Compound; Symmetry; Functional; Mean distance from the Lu site to its 3 nearest neighbours [Å]
CLu6N2; C2/m, No. 12; DFT (r2SCAN); 2.367